Calculated properties

a-InGaZnO4 cooled at a rate of 270 × 10¹² K/s, H atom (neighbours Zn at 1.66 Å (which has 3 O), Zn at 1.66 Å (3 O); nearest O at 2.66 and 2.76 Å) at an O vacancy holding one H (charge -1; as H on metal; the missing O was bonded to 1 In and 3 Zn; nearest metals In at 1.6 Å, In at 1.8 Å, Zn at 2.0 Å, Zn at 3.6 Å and In at 3.9 Å) by LAK on r2SCAN geometries (remark: such values missed their lab check, which had only other elements; a learned potential made the glass; metals trap two of the electrons, and in HSE06 such forms are almost never as stable as charge +1; includes a lasting rearrangement of the glass) => NQCC C_Q for ²H 0.067 MHz, EFG asymmetry parameter η 0.47